Computed values

1. indium antimonide-I, Cu at an interstitial site (Cu_i): DD-RSH-CAM d_NN(Cu–Sb) at q = +1 2.69 Å